| formula | symmetry | system | method | result |
|---|---|---|---|---|
| CoNiAl$_2$ | P4/mmm | at 4 GPa | DFT-r2SCAN | mean density of states in a window of roughly ±0.2 eV centred on E$_F$ 0.509 states/eV per atom; Fermi velocity averaged over the Fermi surface 4.046 10⁵ m/s |
| Cd$_3$ZnS$_2$Se$_2$ | R3m | +1.5% biaxial strain in the (11-20) plane | PET-OMat-S (machine-learned potential) | volume per atom 27 Å³/atom |